Calculated properties

- Rb₃Tl₃Cl₂Br₄ [Cm]: DFT (PBEsol) bulk elastic modulus 18 GPa